First-principles data

Formula, System, Functional, Remark, Electron affinity [eV]
ZrSn₂S₃Se₃, "two-dimensional (2D) nanosheet, in the TiSn₂S₃Se₃ lattice", PBEsol, doubtful, 5.65
GeSc₂Te₄, "two-dimensional (2D) nanosheet, uniaxial Δa/a0 = +2.4%, with a the shortest lattice vector", HSE06, -, 4.23
ScInSb₂Se₆, two-dimensional (2D) nanosheet, PBEsol, doubtful, 4.73
ScSbSeTe2, "sheet, -0.5% uniaxial strain along a shortest lattice vector", PBE, doubtful, 4.96
ZrS₂, two-dimensional (2D) nanosheet, HSE06@PBE, -, 4.83
Ga6Se5S, sheet, r2SCAN, doubtful, 3.61
InGaS₂, "two-dimensional (2D) nanosheet, in-plane uniaxial ε = +3%, ⊥ shortest lattice translation", MS2, doubtful, 4.18
WMoS₄, two-dimensional (2D) nanosheet, PBE, -, 4.15
BiSbTe₃, "two-dimensional (2D) nanosheet, +0.8% in-plane biaxial strain", PBEsol, -, 4.52
CaI₂, two-dimensional (2D) nanosheet, PBE, -, 2.89
CdPSe₃, "two-dimensional (2D) nanosheet, +4% in-plane biaxial strain", r2SCAN, -, 4.73
As2SeTe2, sheet, HSEsol, -, 4.05
WMo3S8, "sheet, +3% uniaxial strain along a shortest lattice vector", HSE06@PBE, -, 4.03
Pb₂SSe, "two-dimensional (2D) nanosheet, -1.5% in-plane biaxial strain", PBE0@PBE, doubtful, 2.48
Zr₄SSe₇, two-dimensional (2D) nanosheet, PBE, -, 5.15
PbCl₂, "two-dimensional (2D) nanosheet, +4.5% in-plane biaxial strain", PBE, -, 4.45